Computed values

* gallium antimonide (GaSb) [No. 216], Ga recoil, bonded to 4 Sb, 144-atom cell at 0 K, kicked along [0.27 -0.77 1], 48° from pointing at a bonded neighbour, on a line that passes 1.1 Å from the Ga atom 4.2 Å ahead, one trajectory after a recoil of 7.57 eV: r2SCAN molecular dynamics distance between the recoiling atom and its original site 652.94 fs into the recoil 5.41 Å
* molybdenum disulphide (MoS2), S recoil, 2H polytype, bonded to 3 Mo, 150-atom cell at 0 K, at r2SCAN+rVV10's lattice, kicked about 3° off the line of one of its bonds, towards that neighbour, 3° from pointing at a bonded neighbour, 47° from the c axis, on a line that passes 0.1 Å from the Mo atom 2.4 Å ahead, one trajectory after a recoil of 24.8 eV: r2SCAN molecular dynamics distance between the recoiling atom and its original site 3.71 fs into the recoil 0.45 Å, distance between the recoiling atom and its original site 5.69 fs into the recoil 0.67 Å, distance between the recoiling atom and its original site 7.98 fs into the recoil 0.88 Å, distance between the recoiling atom and its original site 12.42 fs into the recoil 1.00 Å, distance between the recoiling atom and its original site 18.01 fs into the recoil 0.73 Å, distance between the recoiling atom and its original site 26.26 fs into the recoil 0.23 Å
* hafnia (HfO2), Hf recoil, monoclinic baddeleyite structure, axes a < b < c, β = 99°, bonded to 7 O, 192-atom cell at 0 K, kicked along [-1 0.71 -0.52], 22° from pointing at a bonded neighbour, on a line that passes 0.8 Å from the O atom 4.9 Å ahead, one trajectory after a recoil of 32.6 eV: r2SCAN molecular dynamics distance between the recoiling atom and its original site 92.64 fs into the recoil 2.59 Å, distance between the recoiling atom and its original site 139.06 fs into the recoil 2.68 Å, distance between the recoiling atom and its original site 205.8 fs into the recoil 2.41 Å, distance between the recoiling atom and its original site 310.79 fs into the recoil 1.82 Å, distance between the recoiling atom and its original site 464.54 fs into the recoil 0.50 Å, distance between the recoiling atom and its original site 697.03 fs into the recoil 0.38 Å
* indium phosphide (InP) [No. 216], P recoil, bonded to 4 In, 144-atom cell at 0 K, kicked along [-0.08 -1 -0.75], 33° from pointing at a bonded neighbour, on a line that passes 0.7 Å from the P atom 4.1 Å ahead, one trajectory after a recoil of 15.7 eV: r2SCAN molecular dynamics distance between the recoiling atom and its original site 39.76 fs into the recoil 2.68 Å, distance between the recoiling atom and its original site 57.42 fs into the recoil 3.44 Å, distance between the recoiling atom and its original site 87.62 fs into the recoil 3.99 Å, distance between the recoiling atom and its original site 131.04 fs into the recoil 4.08 Å, distance between the recoiling atom and its original site 193.65 fs into the recoil 4.72 Å, distance between the recoiling atom and its original site 292.79 fs into the recoil 4.70 Å
* Sb2Te3, recoiling Te atom, tetradymite structure, bonded to 6 Sb, 140-atom cell at 0 K, at r2SCAN+rVV10's lattice, kicked along [-0.35 1 -0.65 0.03], 36° from pointing at a bonded neighbour, on a line that passes 0.9 Å from the Te atom 4.2 Å ahead, one trajectory after a recoil of 10.9 eV: r2SCAN molecular dynamics distance between the recoiling atom and its original site 880.35 fs into the recoil 0.31 Å, distance between the recoiling atom and its original site 1322.85 fs into the recoil 0.09 Å
* tungsten disulfide (WS2), W recoil, 2H polytype, bonded to 6 S, 150-atom cell at 0 K, at r2SCAN+rVV10's lattice, kicked along [0.69 0.31 -1 -0.51], 31° from pointing at a bonded neighbour, on a line that passes 1.2 Å from the S atom 2.1 Å ahead, one trajectory after a recoil of 17.2 eV: r2SCAN molecular dynamics distance between the recoiling atom and its original site 1057.87 fs into the recoil 2.94 Å
* AlSb [F-43m], recoiling Al atom, bonded to 4 Sb, 144-atom cell at 0 K, kicked along [1 1 0.17], 28° from pointing at a bonded neighbour, on a line that passes 0.5 Å from the Al atom 4.3 Å ahead, one trajectory after a recoil of 15.7 eV: r2SCAN molecular dynamics distance between the recoiling atom and its original site 404.86 fs into the recoil 5.66 Å, distance between the recoiling atom and its original site 609.39 fs into the recoil 5.01 Å, distance between the recoiling atom and its original site 914.48 fs into the recoil 3.89 Å, distance between the recoiling atom and its original site 1365.79 fs into the recoil 3.80 Å
* tungsten diselenide (WSe2), Se recoil, 2H polytype, bonded to 3 W, 150-atom cell at 0 K, at r2SCAN+rVV10's lattice, kicked along [-0.11 -0.89 1 -0.55], 104° from pointing at a bonded neighbour, on a line that passes 1.2 Å from the Se atom 4.9 Å ahead, one trajectory after a recoil of 11.9 eV: r2SCAN molecular dynamics (remark: may be off, as a trajectory didn't conserve energy well) distance between the recoiling atom and its original site 694.47 fs into the recoil 5.06 Å, distance between the recoiling atom and its original site 1039.47 fs into the recoil 5.67 Å